XA-type Fe2CoSi / DFT-HSE06 (remark: doubtful: the run may have ended in a false, metastable or unconverged electronic or spin state) / density of states within about 0.2 eV of the Fermi level 0.508 states/eV per atom / spin polarisation near the Fermi level -46.76 % / largest spin moment on one atom 3.010 μB
tetragonal AuLi4 in I4/m, #87 / DFT-r2SCAN / density of states within about 0.2 eV of the Fermi level 0.338 states/eV per atom / shear modulus (Hill average) 11.95 GPa / Young's modulus (Hill average) 31.66 GPa / elastic constant C11 43.67 GPa / elastic constant C12 21.92 GPa / elastic constant C13 23.46 GPa
orthorhombic Ag2Se3 in Immm, #71, on the lattice of Ag2Te3 / DFT (LDA) / density of states within about 0.2 eV of the Fermi level 0.658 states/eV per atom
trigonal Sn3S2Te4 in P3m1, #156, +4.5% uniaxial strain along [11-20], other dimensions held / r2SCAN+D3(BJ) / density of states within about 0.2 eV of the Fermi level 0.186 states/eV per atom / uniaxial stress, positive in tension 2.983 GPa
orthorhombic WNb in Cmme, #67 / DFT-r2SCAN / density of states within about 0.2 eV of the Fermi level 0.646 states/eV per atom / mean Fermi velocity 6.014 10⁵ m/s
monoclinic Pt2Ni3Al5 in P2/m, #10, +2.4% uniaxial strain along [001] / DFT-PBEsol / density of states within about 0.2 eV of the Fermi level 0.360 states/eV per atom / energy relative to the unstrained cell 2.503 meV/atom / uniaxial stress, positive in tension 2.245 GPa
monoclinic HfSn2Te6 in C2/m, #12, -1.5% uniaxial strain along [001] / r2SCAN+D3(BJ) (remark: doubtful) / density of states within about 0.2 eV of the Fermi level 0.433 states/eV per atom
Zr3Zn4Si2 in P-62m / r2SCAN+SOC / density of states within about 0.2 eV of the Fermi level 0.643 states/eV per atom
rhombohedral ZrIrNiSn in R3m, #160, -2.4% uniaxial strain along [11-20] / DFT-PBEsol / density of states within about 0.2 eV of the Fermi level 0.685 states/eV per atom / mean Fermi velocity 3.428 10⁵ m/s / energy relative to the unstrained cell -1.211 meV/atom / uniaxial stress, positive in tension -1.177 GPa
tetragonal TiFePtNi in P4mm, #99 / DFT-r2SCAN / density of states within about 0.2 eV of the Fermi level 0.753 states/eV per atom / mean Fermi velocity 3.309 10⁵ m/s / spin polarisation near the Fermi level -65.85 % / largest spin moment on one atom 2.988 μB
rhombohedral Hf2Al2NbN5 in R-3m, #166 / DFT-PBEsol / density of states within about 0.2 eV of the Fermi level 0.166 states/eV per atom
monoclinic TaPtS2Te2 in P2/m, #10 / vdW-DF-cx / density of states within about 0.2 eV of the Fermi level 0.478 states/eV per atom
PbSnHgTe3 in Imm2 / DFT-PBEsol / density of states within about 0.2 eV of the Fermi level 0.348 states/eV per atom
PtVMoSe6 in Cm / MS2 / density of states within about 0.2 eV of the Fermi level 0.297 states/eV per atom
ordered NbSSe0.5Te0.5, ultrathin sheet / DFT-PBEsol / density of states within about 0.2 eV of the Fermi level 0.697 states/eV per atom
hexagonal YNi3Si2 in P6/mmm, #191, on the lattice of YRh3Si2 / DFT-PBEsol / density of states within about 0.2 eV of the Fermi level 0.754 states/eV per atom / largest spin moment on one atom 0.000 μB
tetragonal TiRu5Al4 in P4/mmm, #123, at 10 GPa / WC / density of states within about 0.2 eV of the Fermi level 0.732 states/eV per atom
tetragonal SrMoPO2 in P4/mmm, #123 / DFT-r2SCAN / density of states within about 0.2 eV of the Fermi level 0.305 states/eV per atom
trigonal Ga2B2N3As in P3m1, #156 / DFT (LDA) / density of states within about 0.2 eV of the Fermi level 0.196 states/eV per atom
AgI4 in C2/m / SCAN+rVV10 (remark: doubtful: the average over energy may be far from the value at the Fermi level itself, and can even change the other way) / density of states within about 0.2 eV of the Fermi level 0.454 states/eV per atom
tetragonal Ni7GaAs2 in I4/mmm, #139, +2% biaxial strain in the (001) plane / DFT-HSE06 / density of states within about 0.2 eV of the Fermi level 0.277 states/eV per atom
orthorhombic ScZr2Au3Al3 in Amm2, #38, +1% biaxial strain in the (001) plane / DFT-r2SCAN / density of states within about 0.2 eV of the Fermi level 0.391 states/eV per atom / energy relative to the unstrained cell 2.549 meV/atom / mean in-plane stress, positive in tension 2.103 GPa
tetragonal TaAg5Zn4 in P4/mmm, #123 / HSEsol / density of states within about 0.2 eV of the Fermi level 0.290 states/eV per atom
delta-hafnium nitride, +2.4% uniaxial strain along [111] / TASK / density of states within about 0.2 eV of the Fermi level 0.283 states/eV per atom / mean Fermi velocity 11.33 10⁵ m/s
orthorhombic La2InTe in Cmcm, #63 / DFT-r2SCAN / density of states within about 0.2 eV of the Fermi level 0.641 states/eV per atom
tetragonal Ta2Cr in I4/mmm, #139 / AM05 / density of states within about 0.2 eV of the Fermi level 1.160 states/eV per atom / mean Fermi velocity 3.805 10⁵ m/s
hexagonal V3In in P63/mmc, #194 / DFT-r2SCAN (remark: doubtful: the average over energy may be far from the value at the Fermi level itself, and can even change the other way) / density of states within about 0.2 eV of the Fermi level 1.271 states/eV per atom
tetragonal RbGeO in I4/mmm, #139 / MN12-L / density of states within about 0.2 eV of the Fermi level 0.198 states/eV per atom
orthorhombic NbCr2B4 in Immm, #71 / DFT-PBEsol / density of states within about 0.2 eV of the Fermi level 0.666 states/eV per atom
tetragonal YC2 in I4/mmm / vdW-DF / density of states within about 0.2 eV of the Fermi level 0.257 states/eV per atom / mean Fermi velocity 9.218 10⁵ m/s
rhombohedral LaRu2FeO6 in R3, #146, +2.4% biaxial strain in the (0001) plane / DFT-PBEsol / density of states within about 0.2 eV of the Fermi level 0.599 states/eV per atom / spin polarisation near the Fermi level 52.55 % / largest spin moment on one atom 3.618 μB
AlAuB4 in P6/mmm, at 9 GPa / HSE12s / density of states within about 0.2 eV of the Fermi level 0.092 states/eV per atom